Computed values

formula & space group & case & functional & result \\
\hline
hexagonal Ge$_2$Si & P-62m & - & HSE & magnetization M 0.00 μB/atom \\
monoclinic Na$_2$ZnSnGe$_4$ (sodium zinc tin germanide) & Cc & - & r²SCAN & magnetization M 0.00 μB/atom \\
trigonal BiSbTe$_4$ & P3m1 & - & r²SCAN & crystallographic density D$_x$ 6.62 g cm⁻³; signed distance to the hull of all other phases (positive above) 16 meV atom⁻¹; E$_{coh}$ per atom 2.46 eV atom⁻¹ \\
Pt2TiO6 & P21212 & (110) surface & r2SCAN+U & workfunction 6.94 eV \\